Calculated properties

[r2SCAN+rVV10] Cmcm SnSe(010) on Imma SiB3(010), fit 2: interface separation energy = 0.911 J m-2, shortest nearest-neighbor distance across the interface = 2.22 angstrom, interface dipole = -0.674 eV
[r2SCAN+rVV10] LiZn(111) deposited on WC(101̄1): interface separation energy = 2.65 J m-2, shortest nearest-neighbor distance across the interface = 2.05 angstrom, contact potential V_c = -1.30 eV
[r2SCAN+rVV10] P2/c NiWO4(010) on R-3c Al2O3(01-12): interface separation energy = 1.91 J m-2, shortest nearest-neighbor distance across the interface = 1.93 angstrom, interface dipole = -0.690 eV
[r2SCAN+rVV10] TaN(101̄0) (P6̄m2) deposited on ScNiBi(100) (remark: this method failed a lab check: work of separation): interface separation energy = 1.84 J m-2
[r2SCAN+rVV10] Sr(0001) deposited on monoclinic MoO₂(101̄): interface separation energy = 2.32 J m-2, shortest nearest-neighbor distance across the interface = 2.35 angstrom, contact potential V_c = -1.95 eV
[r2SCAN+rVV10] La₂Pd₂O₅(100) deposited on Al₄C₃(0001): interface separation energy = 1.16 J m-2, shortest nearest-neighbor distance across the interface = 1.80 angstrom, interface dipole = -0.589 eV
[r2SCAN+rVV10] ZnTe(110) deposited on cubic ZrO₂(110), lattice match 2: interface separation energy = 0.574 J m-2, shortest nearest-neighbor distance across the interface = 1.87 angstrom, interface dipole = 1.26 eV
[r2SCAN+rVV10] BaMg₂P₂(101̄1) deposited on cubic CsPbBr₃(100): interface separation energy = 0.672 J m-2, shortest nearest-neighbor distance across the interface = 2.61 angstrom, interface dipole = -0.976 eV
[r2SCAN+rVV10] SnTe(110) deposited on cubic ZnS(110): interface separation energy = 0.296 J m-2, shortest nearest-neighbor distance across the interface = 2.75 angstrom, interface dipole = -0.439 eV
[r2SCAN+rVV10] K₂Se(111) deposited on TiS₂(0001): interface separation energy = 0.416 J m-2, shortest nearest-neighbor distance across the interface = 3.04 angstrom, interface dipole = -2.91 eV
[r2SCAN+rVV10] Na(110) deposited on ScPd₃(110), lattice match 4: interface separation energy = 1.72 J m-2, shortest nearest-neighbor distance across the interface = 2.76 angstrom, contact potential V_c = -1.58 eV
[r2SCAN+rVV10] AuBr(001) deposited on AlSb(100), lattice match 2: interface separation energy = 0.846 J m-2, shortest nearest-neighbor distance across the interface = 2.35 angstrom, interface dipole = -0.117 eV